According to HSE06, interstitial Pt in GaAs (gallium arsenide) (spin magnetic moments of 1 and 0 μB in charge states +1 and 0, respectively) (remark: from an extrapolated curve; such values missed their lab check) has a lattice relaxation energy in charge state +1, starting from the relaxed structure of charge state 0 of 0.18 eV and a mean number of phonons emitted (Huang–Rhys factor) on relaxing in charge state +1 from the charge 0 geometry of 18. According to HSE06, a defect pair of a substitutional P dopant and a substitutional P dopant in Ge (germanium) (spin magnetic moments of 0 and 1 μB in charge states +2 and +1, respectively) (remark: the pair isn't bound at some charges; from an extrapolated curve; such values missed their lab check) has a lattice relaxation energy in charge state +1, starting from the relaxed structure of charge state +2 of 0.32 eV and a mean number of phonons emitted (Huang–Rhys factor) on relaxing in charge state +1 from the charge +2 geometry of 21. At the DD-r2SCAN level, a Pd substitutional on Cd in CdTe (cadmium telluride) (spin magnetic moments of 3 and 2 μB in charge states +1 and 0, respectively) (remark: such values missed their lab check) shows a lattice relaxation energy in charge state +1, starting from the relaxed structure of charge state 0 of 0.21 eV, a mean number of phonons emitted (Huang–Rhys factor) on relaxing in charge state +1 from the charge 0 geometry of 28, an effective vibrational energy ħΩ of the charge +1 state along the +1/0 configuration coordinate of 6 meV, a lattice relaxation energy in charge state 0, starting from the relaxed structure of charge state +1 of 0.22 eV, a mean number of phonons emitted (Huang–Rhys factor) on relaxing in charge state 0 from the charge +1 geometry of 28 and an effective vibrational energy ħΩ of the charge 0 state along the +1/0 configuration coordinate of 7 meV. According to HISS, a Tc substitutional on Si in β-silicon nitride (spin magnetic moments of 1 and 0 μB in charge states -2 and -3, respectively, metastable in charge state -2) (remark: one charge is never the lowest (negative U); such values missed their lab check) has a lattice relaxation energy in charge state -2, starting from the relaxed structure of charge state -3 of 0.78 eV, a mean number of phonons emitted (Huang–Rhys factor) on relaxing in charge state -2 from the charge -3 geometry of 15, an effective vibrational energy ħΩ of the charge -2 state along the -2/-3 configuration coordinate of 43 meV, a lattice relaxation energy in charge state -3, starting from the relaxed structure of charge state -2 of 0.76 eV, a mean number of phonons emitted (Huang–Rhys factor) on relaxing in charge state -3 from the charge -2 geometry of 14 and an effective vibrational energy ħΩ of the charge -3 state along the -2/-3 configuration coordinate of 44 meV. According to DD-r2SCAN, a defect pair of a N vacancy and a Mg substitutional on Ga in GaN (gallium nitride) (spin magnetic moments of 1 and 0 μB in charge states +1 and 0, respectively) (remark: one charge is never the lowest (negative U); such values missed their lab check) has a lattice relaxation energy in charge state +1, starting from the relaxed structure of charge state 0 of 0.88 eV, a mean number of phonons emitted (Huang–Rhys factor) on relaxing in charge state +1 from the charge 0 geometry of 36, an effective vibrational energy ħΩ of the charge +1 state along the +1/0 configuration coordinate of 22 meV, a lattice relaxation energy in charge state 0, starting from the relaxed structure of charge state +1 of 0.98 eV, a mean number of phonons emitted (Huang–Rhys factor) on relaxing in charge state 0 from the charge +1 geometry of 36 and an effective vibrational energy ħΩ of the charge 0 state along the +1/0 configuration coordinate of 25 meV. At the DD-r2SCAN level, a Co substitutional on Sn in rutile tin dioxide (space group P4₂/mnm, no. 136) (spin magnetic moments of 1 and 2 μB in charge states 0 and -1, respectively, metastable in charge state -1) (remark: a lower electronic state was found; such values missed their lab check) shows a lattice relaxation energy in charge state 0, starting from the relaxed structure of charge state -1 of 0.84 eV, a mean number of phonons emitted (Huang–Rhys factor) on relaxing in charge state 0 from the charge -1 geometry of 15, an effective vibrational energy ħΩ of the charge 0 state along the 0/-1 configuration coordinate of 47 meV, a lattice relaxation energy in charge state -1, starting from the relaxed structure of charge state 0 of 0.99 eV, a mean number of phonons emitted (Huang–Rhys factor) on relaxing in charge state -1 from the charge 0 geometry of 18 and an effective vibrational energy ħΩ of the charge -1 state along the 0/-1 configuration coordinate of 50 meV. At the DD-r2SCAN level, a Cd substitutional on Mg in MgO (magnesium oxide) (spin magnetic moments of 1 and 0 μB in charge states +1 and 0, respectively) (remark: such values missed their lab check) shows a lattice relaxation energy in charge state +1, starting from the relaxed structure of charge state 0 of 0.89 eV, a mean number of phonons emitted (Huang–Rhys factor) on relaxing in charge state +1 from the charge 0 geometry of 12, an effective vibrational energy ħΩ of the charge +1 state along the +1/0 configuration coordinate of 62 meV, a lattice relaxation energy in charge state 0, starting from the relaxed structure of charge state +1 of 1.00 eV, a mean number of phonons emitted (Huang–Rhys factor) on relaxing in charge state 0 from the charge +1 geometry of 13 and an effective vibrational energy ħΩ of the charge 0 state along the +1/0 configuration coordinate of 68 meV. According to HISS, a C substitutional on La in hexagonal lanthana (space group P-3m1, no. 164) (spin magnetic moments of 0 and 1 μB in charge states +1 and 0, respectively) (remark: one charge is never the lowest (negative U); such values missed their lab check) has a lattice relaxation energy in charge state +1, starting from the relaxed structure of charge state 0 of 1.16 eV, a mean number of phonons emitted (Huang–Rhys factor) on relaxing in charge state +1 from the charge 0 geometry of 39, an effective vibrational energy ħΩ of the charge +1 state along the +1/0 configuration coordinate of 25 meV and an effective vibrational energy ħΩ of the charge 0 state along the +1/0 configuration coordinate of 25 meV.